1. SiH3SiH2SiH2 adsorbed on the mixed cobalt/silicon-terminated (100) face of CoSi already covered with 3.4 CH2CHCH2 species per square nanometer, surface cell area 1.17 nm²: rev-vdW-DF2 (remark: the layer rearranges into a higher form than its reference, and a lower one may exist) shortest bond from adsorbate Si to surface Co 2.25 Å, shortest bond from adsorbate Si to surface Si 2.45 Å, shortest bond from adsorbate H to surface Co 1.52 Å, longest Si-H bond length within the adsorbate 1.79 Å, longest Si-Si bond length within the adsorbate 2.54 Å